Simulation summary

At the ωB97M-V//ωB97X-D3(BJ) level, gaseous IrO2Cl (name: chlorodioxoiridium) shows an O 2p component of the MO hosting the attached electron after geometry relaxation of the anion of 51 %, an Ir 5d component of the MO hosting the attached electron after geometry relaxation of the anion of 47 % and a r.m.s. radius of the attached electron's orbital in the geometry-optimised anion of 1.4 Å.
At the HSE06 hybrid DFT level, a Ge-on-N substitution (GeN) in wurtzite GaN (P6₃mc) (net spin 2 μB at charge +3 and 3 μB at charge +2) (remark: one charge is never the lowest (negative U); the same atoms are lower as another defect; the spin is unsure; a lower electronic state was found; the carrier changes its orbital on the way; one vibration describes it poorly; from an extrapolated curve; such barriers missed their lab check, and real ones can be far lower) shows a classical e⁻ capture barrier (CCD curve crossing, q_initial = +3) of 0.18 eV.
At the HSE06 hybrid DFT level, P-doped Janus 2H-WSSe monolayer, P on the S sublattice, free-standing (remark: such sites, shapes and spins missed their lab check) shows a total spin magnetization for charge state -1 of 0.0 μ_B, a nearest-neighbour P–W distance in charge state -1 of 2.44 Å and a Bader (QTAIM) charge of the P atom, q = -1 of -0.57 e.
At the HISS level, a self-trapped hole center in the peroxide configuration (q = +2) in amorphous In-Ga-Zn oxide (2:1:3 cation ratio) (mean over sites at the top of the valence band, Fermi level at the conduction band minimum, against the perfect film) (remark: a learned potential made the glass; not checked against measurements, and a related check on crystals missed) shows an energy of formation for charge state +2 of 3.77 eV.